Computed values

monoclinic Ag2LiNbSSe3 in Cm, No. 8 was studied in vdW-DF3-opt1, where its energy relative to the composition-weighted average of LiAg2NbSe4 and LiAg2NbS4 in their P-42m forms equals -2.365 meV atom⁻¹.